formula & space group & case & method & result & observed \\
\hline
aluminum fluoride oxide & Pnma & - & r2SCAN meta-GGA & magnetic moment per atom 0.00 Bohr magnetons per atom & - \\
Zr$_5$Nb$_3$N$_8$ & Im$\bar{3}$m & - & DFT (PBEsol) & incompressibility 292 GPa & - \\
SrCuZnGaS4 & I-4 & - & r2SCAN meta-GGA & heat of formation -1.12 eV atom⁻¹ & - \\
BeZnSi$_2$As$_4$ & Pc & (0 1 0) face & the study of adsorption in HSE06 (starting from r2SCAN's structures) & ΔE_H* (HSE06) -0.36 eV & - \\
Mg$_{11}$As$_4$Se$_5$ & I$\bar{4}$m2 & - & r2SCAN meta-GGA & shear modulus G 24 GPa; Young modulus 62 GPa & - \\
YAl$_2$C$_2$ & P6$_3$/mmc & (0001) face & r2SCAN meta-GGA & vacuum work function 2.83 eV & - \\
CaMg$_5$Ni$_2$O$_8$ & I4/mmm & - & r2SCAN+U+rVV10 & m$_h$* along the lightest direction 0.90 m_e; hole effective mass in the heaviest direction 41.44 m_e; energy separation between the VBM and the opposite-spin valence band edge 0.00 eV; energy separation to the next band at the valence band maximum 0.19 eV & - \\
BaSi$_2$S$_5$ & Fd$\bar{3}$m & - & r2SCAN meta-GGA & incompressibility 32 GPa & - \\
BaLaAlTiO$_6$ & Pmmm & (1 2 1) face & r2SCAN meta-GGA & surface energy 1.38 J m-2 & - \\
BaW$_3$ReN$_5$ & P4mm & - & r2SCAN+rVV10 & magnetic moment per atom 0.00 Bohr magnetons per atom & - \\
TbIrSe3 & Pnma & - & r2SCAN+rVV10 & density 9.32 g/cm3; energy above the convex hull of competing phases 141 meV per atom & - \\
NiSnF6 & R-3 & - & r2SCAN meta-GGA & density 4.70 g/cm3; energy above the convex hull of competing phases -69 meV per atom; cohesive energy (E$_{coh}$) 4.20 eV atom⁻¹ & - \\
CuSc2Ti5O14 & P-1 & - & r2SCAN+U & calculated band gap E$_g$ 1.55 eV & - \\
Y$_5$BiSb$_4$ & I4/m & - & r2SCAN meta-GGA & density 6.26 g/cm3; energy above the convex hull of competing phases 2 meV per atom; cohesive energy (E$_{coh}$) 4.65 eV atom⁻¹; electronic density of states at the Fermi level N(E$_F$) 0.11 per eV per atom & - \\
Tl2HfCl6 & Fm-3m & - & r2SCAN+rVV10 & density 5.49 g/cm3; energy above the convex hull of competing phases -91 meV per atom; cohesive energy (E$_{coh}$) 3.98 eV atom⁻¹ & density = 5.25 g/cm³ \\
Ca$_4$Cu$_2$Te$_3$ & P$\bar{3}$m1 & (01$\bar{1}$3) face & DFT (PBEsol) & vacuum work function 3.25 eV & - \\